{"compound": "HfVNb2N4", "space_group": "P2/m, #10", "method": "SevenNet-0 (machine-learned potential)", "K0 [GPa]": 290}
{"compound": "GaAlSb2", "space_group": "Pmn21, #31", "method": "GGA-PBE", "K0 [GPa]": 47}
{"compound": "IrCu", "space_group": "P-6m2, #187", "method": "MACE-MPA-0 (machine-learned potential)", "K0 [GPa]": 244}
{"compound": "Cs3NbO8", "space_group": "I-42m, #121", "method": "MACE-MPA-0 (machine-learned potential)", "K0 [GPa]": 31}